Calculated properties

formula & symmetry & case & experimental value & method & remark & result \\
\hline
AlLiS2 & R-3m & - & - & optB88-vdW & - & volume 16.0 Å³ per atom \\
PtCoSi2 & Pmc21 & - & - & PBE & - & density of states within about 0.2 eV of the Fermi level 0.240 states/eV per atom; shear modulus (Hill average) 95.46 GPa; Young's modulus (Hill average) 244.7 GPa \\
scheelite-type NaO4I & I41/a & -1.5% biaxial strain in the (001) plane & - & PBE & - & calculated band gap 1.86 eV \\
HfO6SnZn2 & R3 & +1.6% biaxial strain in the (10-10) plane & - & MACE-MPA-0 (machine-learned potential) & - & volume 12.2 Å³ per atom \\
MnZn3 & Pm-3m & - & MnZn3 (α): ordered moment = 2.5 μB (for Mn, neutron diffraction) & r2SCAN & not the ground state & density of states within about 0.2 eV of the Fermi level 0.456 states/eV per atom; mean Fermi velocity 6.673 10⁵ m/s; spin polarisation near the Fermi level -40.15 %; largest spin moment on one atom 3.417 μB \\
hexagonal FeSn & - & - & a = 5.303, c = 4.449 Å (hexagonal) & PBE & not the ground state & density 8.036 g/cm³; mean distance to the nearest neighbour 2.665 Å; lattice constant a 5.293 Å; lattice constant c 4.459 Å; mean distance from the Sn site to its 6 nearest neighbours 2.684 Å \\
L12 TiZn3 & Pm-3m & - & - & PET-OMat-S (machine-learned potential) & - & energy of formation -0.21 eV per atom \\
O3RuTi & R3c & - & - & PBE & - & energy of formation -2.00 eV per atom \\
GaO4P & I-4 & +1.2% uniaxial strain along [110] & - & rSCAN & doubtful & hole mass (harmonic mean over directions) 4.728 m_e \\
VNb & P21/m & - & - & r2SCAN & - & calculated band gap 0.00 eV \\
BrFNa & I4/mmm & at 1.5 GPa & - & PBE & - & calculated smallest direct gap 1.033 eV \\
B2 AuZn & Pm-3m & - & - & r2SCAN & without LO-TO splitting & top optical phonon 136 cm⁻¹ \\
FeNi & P-6m2 & - & Fe0.5Ni0.5 (alloy, Fm-3m): saturation moment per atom = 1.56 μB (single crystal, 300 K, disordered, volume magnetization) & PBEsol & - & net moment 1.56 μB per atom \\
CuPt-ordered In0.5Ga0.5P & - & +1.5% uniaxial strain along [0001] & - & PBEsol & - & mean transverse strain -0.323 % \\
ClO8Pb2Se2V & P2_1 & - & - & RPBE & - & hole mass (harmonic mean over directions) 3.649 m_e \\
NbSi4Ti & Amm2 & - & - & PET-OMat-S (machine-learned potential) & - & bulk modulus 144 GPa \\